Simulation summary

According to Boltzmann equation in r2SCAN+rVV10, K2ZnSnTe4 (space group I-42m) (temperature: 300) has a r2SCAN BTE lattice thermal conductivity at 300 K, averaged over x, y and z of 1.54 W/m·K, a lowest principal lattice thermal conductivity at 300 K from the phonon Boltzmann equation with r2SCAN force constants of 1.03 W/m·K, a κL,max/κL,min at 300 K (r2SCAN, BTE) of 2.51, a mode-averaged phonon linewidth normalized by frequency at 300 K in r2SCAN with van der Waals corrections of 2.3 % and a wave-like tunneling fraction of the lattice thermal conductivity at 300 K from r2SCAN with van der Waals corrections of 4.00 %.
According to Boltzmann equation in r2SCAN+rVV10, silicon telluride (space group No. 8) (temperature: 300) (remark: relaxed again to a c axis 8% shorter than its try's) has a r2SCAN BTE lattice thermal conductivity at 300 K, averaged over x, y and z of 0.67 W/m·K, a lowest principal lattice thermal conductivity at 300 K from the phonon Boltzmann equation with r2SCAN force constants of 0.31 W/m·K, a κL,max/κL,min at 300 K (r2SCAN, BTE) of 2.89, an average phonon linewidth-to-frequency ratio at 300 K from the Boltzmann transport equation with r2SCAN of 1.80 % and a proportion of κL due to wave-like phonon tunnelling at 300 K (Boltzmann equation, r2SCAN) of 9.77 %.